Computed values

CF2/Nb(110), clean surface, coverage 0.81 per nm², intact; rev-vdW-DF2 (remark: at best metastable, as a reacted form is lower in r2SCAN+rVV10); shortest bond from adsorbate C to surface Nb: 2.14 Å